FeCoPt4Ni2 intermetallic in I4/mmm, #139, (1 0 0) facet, 5.7 Å slab
functional: HSE06
remark: doubtful: it includes the strain energy of another functional's geometry
surface energy γ: 1.97 J m⁻²

calcium magnesium nitride Ca6Mg2N in Fm-3m, #225, (1 1 1) facet, 17.7 Å slab
functional: HSEsol
remark: doubtful: it includes the strain energy of another functional's geometry
surface energy γ: 0.59 J m⁻²

Co2Pt in C2/m, (100) surface, 15.4 Å film
functional: PBEsol
surface energy γ: 2.60 J m⁻²

scandium tin nitride Sc2SnN in R-3m, #166, (11-20) facet, 6.5 Å slab
functional: SevenNet-l3i5 (machine-learned potential)
surface energy γ: 0.93 J m⁻²

B2 VRu, (1 1 0) facet, 12.6 Å slab
functional: PBEsol
surface energy γ: 2.60 J m⁻²

Nb2Mo3 intermetallic in C2/m, #12, (1 0 0) facet, 6.5 Å slab
functional: PET-OMat-S (machine-learned potential)
surface energy γ: 2.56 J m⁻²

NaGeP in P63mc, #186, (11-20) facet, 10.9 Å slab
functional: BEEF-vdW
remark: doubtful: it includes the strain energy of another functional's geometry
surface energy γ: 0.72 J m⁻²

MnPt2Al intermetallic in P4/mmm, #123, (1 1 0) facet, 12.1 Å slab
functional: PET-OMat-S (machine-learned potential)
remark: not the ground state
surface energy γ: 1.53 J m⁻²